An O atom (neighbours Ga at 1.85 Å (which has 4 O), Ga at 1.90 Å (4 O), In at 2.16 Å (6 O)) in InGaZnO4 (amorphous, low density, 5.53 g/cm³) (defect-free, quenched sample 2, 1 eV broadening, energy scale calibrated to ZnO's measured peak) was studied in r2SCAN with half a core hole (remark: such values missed their lab check; a learned potential made the glass), where its O K-edge XANES onset energy at σ = 0.25 Mb equals 532.67 eV, its E_centroid (O K-edge XAS, 528–548 eV) equals 538.89 eV, its position of the 1st of 4 absorption peaks at the O K edge equals 534.9 eV, its O K-edge NEXAFS peak energy (2nd peak out of 4) equals 536.6 eV, its O K-edge photoabsorption peak location (no. 3 of 4) equals 539.4 eV and its photon energy of the 4th of 4 absorption maxima at the oxygen K edge equals 544.4 eV.